Simulation summary

The band of the Si-O stretch of OH bonded to Si (the lower in wavenumber of 2 such; 2 modes per cell) at the reacting site after the step O-H* + SiMe3(OMe) → O-SiMe2(OMe)* + CH4 on a-SiO2 surface at a coverage of 4.1 OH/nm² (1.5 nm² cell) was studied in r2SCAN+rVV10 (remark: such values missed their lab check in r2SCAN+rVV10; one small patch, and a learned potential made the glass; the product may have lower forms), where its intensity-weighted harmonic frequency ΣI_iω_i/ΣI_i equals 956 cm^-1 and its harmonic freq. (deuterated, H → D) equals 958 cm^-1.